Simulation summary

According to DFT-HSE06, an unsaturated bond on a Si atom bonded to three O atoms, close to the interface of SiO2 on Si0.75Ge0.25(110) strained to match Si (depth in a-SiO2 = 4.3 Å, relative to interface 2) (remark: one site in one model; this method missed its lab check) has a +1/0 trap level above the Si0.75Ge0.25 valence band edge of 0.57 eV.